First-principles data

crystal, space group, system, theory, remark, result
CoTi2Si, F-43m, "biaxial ε_∥ = -1%, (001) plane", GGA-PBE, -, volume 13.5 Å³/atom
ordered In0.5GaAl0.5Se3, R3, uniaxially strained by -3% along [0001], LDA, -, computed band gap 0.00 eV
SnCuO2, P4mm, uniaxially strained by -2% along [100], PBE+D3(BJ), -, volume 15.0 Å³/atom
Si5P6O25, R-3, "+3.6% biaxial strain in the (0001) plane, other dimensions held", PET-OMat-S (machine-learned potential), -, "energy relative to the unstrained cell 16.96 meV/atom; mean in-plane stress, positive in tension 6.193 GPa"
NbTa2TiC4, P2/m, -, PET-MAD-S 1.6 (machine-learned potential), -, bulk modulus 245 GPa
Sb2STe2, -, "2D sheet, biaxially strained in plane by -2.4%", r²SCAN, -, "energy relative to the unstrained cell 5.779 meV/atom; mean in-plane stress, positive in tension -1.242 N/m"
YGe2SbTe5, P3m1, at 1 GPa, rev-vdW-DF2, doubtful, electron effective mass 0.25 m_e
AuGa2, Fm-3m, -, r²SCAN, -, bulk modulus 87 GPa
ordered CdSe0.5Te0.5, R3m, -, PBE+D3(BJ), -, computed band gap 0.21 eV
ordered Zr0.5Ti0.5Si, Pmn2_1, "biaxial ε_∥ = +1%, (010) plane", r²SCAN, -, density of states within about 0.2 eV of the Fermi level 0.277 states/eV per atom
W3Hf2Ti3Si8, Pmm2, -, GGA-PBE, -, density 8.449 g/cm³; mean distance to the nearest neighbour 2.613 Å; lattice constant a 3.060 Å; lattice constant b 8.105 Å; lattice constant c 10.12 Å; mean distance from the W site to its 12 nearest neighbours 2.802 Å
ZrHf2S3Se3, P3m1, "biaxial ε_∥ = +0.75%, (0001) plane", r2SCAN+D3(BJ), -, lattice constant a 3.723 Å; lattice constant c 18.02 Å; density 5.997 g/cm³; mean distance to the nearest neighbour 2.607 Å; shortest distance from Hf to its first shell of neighbours 2.545 Å; longest distance from Hf to its first shell of neighbours 2.670 Å
ilmenite-type manganese metastannate, -, P = 12 GPa, GGA-PBEsol, -, change in volume -6.628 %
rhombohedral potassium niobium oxide, -, -, GGA-PBEsol, -, highest zone-centre vibration of the computed cell 887.1 cm⁻¹
Ge8SSe3Te4, Pm, -, GLLB-SC, -, electron effective mass 0.25 m_e
ordered Sr0.5Ca0.5O, R-3m, uniaxially strained by -2.4% along [0001], LDA, -, volume 14.5 Å³/atom